At the PET-OMat-S (machine-learned potential) level, SnGeSb4Te8 (space group P2/m) (remark: doubtful: the cells may differ in a second way, such as a distortion that only some of them made, so their differences needn't come from the stated change) shows a mixing energy relative to GeSb2Te4 and SnSb2Te4 in the R-3m structure of 6.626 meV atom⁻¹.